Compound & Symmetry & Method & Result \\
\hline
TlHg2SbTe4 & R-3m & r2SCAN+rVV10 & volumetric mass density 7.47 g cm⁻³; ΔE vs. competing phases 48 meV atom⁻¹; cohesive energy E$_c$ 2.24 eV per atom \\
CaCuO2Br & Cmcm & r2SCAN+rVV10 & volumetric mass density 4.24 g cm⁻³; cohesive energy E$_c$ 4.48 eV per atom \\